Within PBEsol, Pb substituting for In (9-fold site) in La5In3O in Fmmm (1 in 12) is found to have a substitution energy of -0.42 eV.

Ti substituting for Sn in HfSnS4 in C2/m (1 in 6) was studied in rev-vdW-DF2 (remark: doubtful: it includes the strain energy of another functional's geometry), where its substitution energy equals -3.28 eV.

Within MACE-MPA-0+D3(BJ) (machine-learned potential), a Sn-for-Ga substitution (site 1 of 3) in InGa$_{5}$P$_{4}$As$_{2}$ in C222 (1 of 10 replaced) is found to have a substitution energy of 0.83 eV.

Within HSE06, Lu substituting for Sc in BaScTe3 in P-1 (1 in 6) (remark: doubtful: it relaxed to a cell whose proportions differ from the given one's by over 8%) is found to have a substitution energy of -0.30 eV.

Within HSE06, a Cl-for-Se substitution in BaAg$_{2}$SnS$_{3}$Se in P1 (1 of 4 replaced) is found to have a substitution energy of 0.54 eV.

Within PBEsol, a Li-for-Mg substitution (4-fold site) in Mg$_{6}$YAg$_{4}$ in P-6m2 (1 of 18 replaced) is found to have a substitution energy of 0.07 eV.

Within SevenNet-0 (machine-learned potential), Sn substituting for Mg in Mg6Si2N in Fm-3m (1 in 48) is found to have a substitution energy of 0.16 eV.

A P-for-O substitution in La$_{2}$O in P4/mmm (1 of 8 replaced) was studied in SevenNet-l3i5 (machine-learned potential), where its substitution energy equals 3.20 eV.

A Cd-for-Ga substitution (14-fold site) in ScRuGa$_{3}$ in Pm-3m (1 of 18 replaced) was studied in PET-MAD-S 1.6 (machine-learned potential), where its substitution energy equals 0.25 eV.

Within SCAN+rVV10, a Ti-for-Cr substitution in YCr$_{2}$O$_{6}$ in P-31m (1 of 6 replaced) (remark: doubtful: it includes the strain energy of another functional's geometry) is found to have a substitution energy of -3.61 eV.

Sr substituting for Ca (9-fold site) in Ca5Cu2Cd in Fmmm (1 in 20) was studied in r2SCAN, where its substitution energy equals 0.17 eV.

A Li-for-Hg substitution in Mg$_{3}$Cd$_{2}$HgS$_{6}$ in P3m1 (1 of 4 replaced) was studied in PET-OMat-S (machine-learned potential), where its substitution energy equals -1.71 eV.

Within r2SCAN, Sb substituting for Sn (4-fold site) in Sr2Zn4GaSn3 in P-4m2 (1 in 12) is found to have a substitution energy of -0.10 eV.

A Ge-for-Sn substitution in CdSn$_{2}$Te$_{3}$ in I4/mmm (1 of 10 replaced) was studied in LDA (remark: doubtful: it includes the strain energy of another functional's geometry), where its substitution energy equals 0.36 eV.

Within PET-MAD-S 1.6 (machine-learned potential), Ga substituting for Ge in TiCoGe in Pnma (1 in 8) is found to have a substitution energy of 0.59 eV.

Within PET-OMAD-S (machine-learned potential), a Cl-for-Se substitution (site 4 of 6) in BiSb$_{3}$Se$_{6}$ in P2$_{1}$/m (1 of 24 replaced) is found to have a substitution energy of -0.59 eV.